Simulation summary

Al2TeSe [P-6m2] by MACE-MPA-0+D3(BJ) (machine-learned potential) → bulk modulus 28 GPa
ZnY2SiN4 [I-42m], on the lattice of ZnY2GeN4 by SevenNet-0 (machine-learned potential) → bulk modulus 112 GPa
CuZnInSe3 [Cm] by MACE-MPA-0 (machine-learned potential) → bulk modulus 51 GPa
MgSc2GeO6 [R3], on the lattice of MgSc2HfO6 by MACE-MPA-0 (machine-learned potential) → bulk modulus 104 GPa
LiLuNiSi [F-43m] by r²SCAN → bulk modulus 110 GPa
RuNi3Cu3 [I4mm] by MACE-MPA-0 (machine-learned potential) → bulk modulus 179 GPa
VIr3Ga2 [P4/mmm], at 5 GPa by HSE06 → bulk modulus 295 GPa
ZrCo3Ge2Si2 [Pm] by r²SCAN → bulk modulus 146 GPa